Computed values

1. BN in P-6m2, sheet, 4 layers: r2SCAN (remark: doubtful) electron affinity 1.22 eV; vs experiment: BN (cubic, F-43m): electron affinity -0.3 eV
2. BiSbTe2Se in R3m, sheet, 1 layer: r2SCAN+D3(BJ) (remark: doubtful) electron affinity 4.63 eV
3. (112̄0)-oriented ordered Sc₀.₅In₀.₅N surface in #156, 3.5 Å slab: optB88-vdW electron affinity 3.30 eV
4. SiP, sheet: LDA electron affinity 4.24 eV
5. Sb4Se3Te3 in C2/m, (010) surface, 4.1 Å film: PBEsol+D3(BJ) electron affinity 3.75 eV
6. (1 1 0)-oriented In1 Te1 surface in #12, 8.3 Å slab: PW91 electron affinity 4.41 eV
7. corundum-type In2O3 in R-3c, (0001) surface, 9.7 Å film: HSE06 electron affinity 4.67 eV; vs experiment: In2O3 (Ia-3): electron affinity 4.3 eV
8. KMgBi in P4/nmm, (100) surface, 4.9 Å film: PBEsol electron affinity 2.36 eV
9. Cl1 In1, (001) thin film, approximately 9 Å thick, with Li on the outermost In sites: HSE06 electron affinity 3.14 eV
10. (101̄0)-oriented In1 N1 surface, 9.2 Å slab: LDA electron affinity 4.90 eV; vs experiment: In1 N1 (P63mc): electron affinity 5.8 eV
11. Hf1 S4 Sn1 in #12, atomically thin sheet, 1-layer: PBE+D3(BJ) electron affinity 6.20 eV
12. Lu2Si2O7 in C2/m, (110) surface, 15.9 Å film: HSE06@PBE electron affinity 2.14 eV
13. chalcopyrite CuGaSe2 in I-42d, (110) surface, 4.0 Å film: LDA electron affinity 3.98 eV; vs experiment: CuGaSe2 (I-42d): electron affinity 4 eV
14. (112̄0)-oriented alpha-LiAlO₂ surface in #166, 8.5 Å slab: HSE06@PBE electron affinity 2.01 eV
15. YScInN3 in I4mm, (110) surface, 7.1 Å film: PBE electron affinity 2.99 eV
16. (112̄0)-oriented C1 Cd1 S1 Si1 surface in #156, 6.7 Å slab: AM05 electron affinity 3.63 eV